[r2SCAN+SOC] ordered Cd0.75Hg0.25Se (Pmn21), (110) slab, 11.3 Å film (remark: doubtful: it includes the strain energy of another functional's geometry): E_surf = 0.3 J/m^2
[r2SCAN+D4] CaMg3 (P63/mmc), (10-10) surface, 11.7 Å film (remark: doubtful: it includes the strain energy of another functional's geometry): E_surf = 0.6 J/m^2
[MS-PBEl] AgY2Se (Cmcm), (001) slab, 6.2 Å film (remark: doubtful: it includes the strain energy of another functional's geometry): E_surf = 1.0 J/m^2
[vdW-DF2] GaSb (P42/mnm), (001) slab, 8.7 Å film (remark: doubtful: it includes the strain energy of another functional's geometry): E_surf = 0.3 J/m^2